DFT results

Ca₃SF₃ [R3̄] / DFT-r2SCAN / S quadrupolar coupling magnitude 1.41 MHz / position of the highest-frequency peak in the sulfur NQR spectrum 0.705 MHz / Vzz(F) -0.96 ×10²¹ V/m² / F quadrupolar asymmetry parameter ηQ 0.43
C₁₁H₁₆O₅ [P1̄] / r2SCAN+rVV10 / dNN(H–O) 1.02 angstrom / dNN(C–H) 1.09 angstrom / dNN(C–O) 1.21 angstrom
La₄Ca₂Sb₃N₂ [I4/mmm] / r2SCAN+rVV10 / incompressibility 62 GPa
Cu₅SrSi₂ [Immm] / DFT-r2SCAN / real part of the dielectric constant at a wavelength of 633 nm -6.3 / imaginary relative permittivity (2nk) at 633 nm 12
V(C₄O₄)F·2H₂O [P2₁/c] / r2SCAN+U+rVV10 / hole effective mass along a direction 20° from [101] 1.4 m₀ / hole effective mass along a direction 18° from [101̄] 8.8 m₀
C₁₂H₁₄N₂O₃S [P1̄] / DFT-HSE06 / theoretical minimum direct band gap 3.33 eV / theoretical band gap including spin-orbit coupling 3.33 eV
Ti2Mn2Co2GeSi [P-4m2] / DFT-r2SCAN / ΔEf -0.4 eV/atom
BaK₂O₂ [P3̄m1] / DFT-HSE06 / theoretical Eg 3.8 eV
TaPuBa₂O₆ [Fm3̄m] / DFT-r2SCAN / magnitude of the spin contribution to the plutonium magnetic moment in the presence of SOC 4.08 Bohr magnetons / total spin magnetic moment with spin-orbit coupling 4.84 μB per formula unit
Pu₃CoRb₂O₁₂ [R3̄m] / DFT-r2SCAN / atomic volume 16 A^3/atom
CdAgBr₃ [P2₁/m] / r2SCAN+rVV10 / E(VB) − E(VB−1) 0.04 eV
C₆H₅BrN₂O₂ [Pna2₁] / r2SCAN+rVV10 / Vzz(Br) 76.0 ×10²¹ V/m² / Br quadrupolar asymmetry parameter ηQ 0.06 / Br quadrupolar coupling magnitude 568 MHz / position of the highest-frequency peak in the bromine NQR spectrum 284 MHz
FrSbAs₂O₈ [P3̄] / DFT-HSE06 / theoretical minimum direct band gap 4.55 eV / theoretical band gap including spin-orbit coupling 4.25 eV / theoretical smallest same-k valence-to-conduction gap with SOC 4.46 eV
Ga₂Ti₈C₃N₃ [P3̄m1] / DFT-r2SCAN / imaginary dielectric function ε2 (interband only) at 3 eV 13 / imaginary dielectric function ε2 (interband only) at 5 eV 11
Hf2WO4(PO4)2 [Pbcn] / DFT-r2SCAN / me*[001] 1.2 m₀ / electron effective mass along [010] 40 m₀
InNpO₆H₂ [P1̄] / r2SCAN+SOC / valence-band spin splitting Δv 0.00 meV / valence-band spin-splitting constant 0.00 eV Å / spin splitting of the conduction band 0.00 meV / conduction-band spin-splitting constant α 0.00 eV Å
BeHgS₂ [P4̄m2] / DFT-r2SCAN / elastic shear modulus 30.8 GPa / Young's modulus 81.4 GPa / Poisson's ratio (μ) 0.32 / mass density 5.83 g/cc / bulk modulus B 74.6 GPa / Ranganathan–Ostoja-Starzewski anisotropy index 0.42
WInSr₂O₆ [P2₁/c] / r2SCAN+U / In quadrupolar coupling magnitude 132 MHz / position of the highest-frequency peak in the indium NQR spectrum 22.0 MHz / Vzz(W) 9.24 ×10²¹ V/m² / W quadrupolar asymmetry parameter ηQ 0.13
Ir₄HfLa₂Si₃ [P4̄m2] / DFT-r2SCAN (remark: metallic, and in good metals electrons carry most of the heat) / B/G 2.48 / longitudinal wave speed cL 4.68 km/s / shear wave velocity 2.40 km/s / average sound velocity 2.69 km/s / Debye temperature 302 K / theoretical minimum κL 0.75 W m⁻¹ K⁻¹
Ga₂CoTeO₆ [C2/c] / r2SCAN+U shifted to the HSE06 gap / index of refraction for b-polarized light (589 nm) 2.05 / refractive index at 589 nm for light polarized at 23° to a 2.11 / principal refractive index at 589 nm (axis inclined 10° to c) 2.16
NpPS [Cm] / DFT-r2SCAN / mean net atomic charge of Np from Bader analysis 1.78 e / mean net atomic charge of P from Bader analysis -0.57 e / mean net atomic charge of S from Bader analysis -1.21 e
RbKCa2Sb2 [P4mm] / r2SCAN+SOC / valence-band spin splitting Δv 11 meV / spin splitting of the conduction band 0.00 meV
Bi₂InAgBa [I4̄m2] / r2SCAN+rVV10 / dNN(Ag–Bi) 3.00 angstrom / dNN(In–Bi) 3.00 angstrom / dNN(Ba–Bi) 3.71 angstrom
SnPd₆La₂B [R3̄m] / DFT-r2SCAN / mean Bader atomic volume of lanthanum 22.2 Å3 / mean Bader atomic volume of palladium 20.2 Å3 / mean Bader atomic volume of tin 22.8 Å3 / mean Bader atomic volume of boron 6.2 Å3